DFT results

Compound, Case, Theory, Remark, Result
Si(001)-(2×1) with SB steps having rebonded edges and H passivation away from the reaction site, "reaction AsH3(g) → AsH2* + H* (dissociative adsorption) at the two atoms of the upper terrace's last dimer (bare Si and bare Si), 4.73 nm² supercell", transition-state theory on HSE06-D3(BJ)//r2SCAN+rVV10, r2SCAN+rVV10 missed its lab check on barriers, "base-10 logarithm of the rate constant (s⁻¹) at 800 °C, with the adsorbed state as the initial state 10.7; base-10 logarithm of the rate constant (s⁻¹) at 1000 °C, with the adsorbed state as the initial state 11.0"
(101) face of α-cristobalite (SiO2) bearing 4.9 NH2 per square nanometre, "reaction N-H* + AlMe3 → N-AlMe2* + CH4 (first ligand exchange), cell area 1.63 nm²", transition-state theory on HSE06-D3(BJ)//r2SCAN+rVV10 with a ωB97M-V cluster correction, "r2SCAN+rVV10 missed its lab check on barriers; the surface is metastable, as it has a lower form", log_10 k(100 °C) for barrier crossing by the adsorbed reactant (k in s⁻¹) -5.9; log_10 k(200 °C) for barrier crossing by the adsorbed reactant (k in s⁻¹) -2.2; log_10 k(300 °C) for barrier crossing by the adsorbed reactant (k in s⁻¹) 0.2; log_10 k(400 °C) for barrier crossing by the adsorbed reactant (k in s⁻¹) 2.0
H-terminated Si(001)-(2×1) except at the reaction site, "reaction Si2H6(g) → SiH3* + SiH3* (dissociative adsorption; SiH3 goes to the Ge atom and SiH3 to the Si atom) at neighbouring atoms of two dimers in one row (bare Si and bare Ge), 2.36 nm² supercell", transition-state theory on r2SCAN+rVV10, this method missed its lab check on barriers, "base-10 logarithm of the rate constant (s⁻¹) at 800 °C, with the adsorbed state as the initial state 10.4; base-10 logarithm of the rate constant (s⁻¹) at 1000 °C, with the adsorbed state as the initial state 10.7"